DFT results

crystal	symmetry	theory	V/N [Å^3/atom]
Ba3Ga2WO9	P-3m1	r²SCAN	13
CeHf2ON3	Pnma	r²SCAN	13
KPa2ScP4	R-3m	r²SCAN	24
ScMg5	P-3m1	r²SCAN	23
TaMo2Te5I	Pmmn	r2SCAN+rVV10	26
KSr2Ta4Ru8Sn4	P4/mmm	r2SCAN+rVV10	22
Li2HfGeO5	P4/nmm	r2SCAN+rVV10	11
Zr4Co7Sn4	I-42m	r²SCAN	16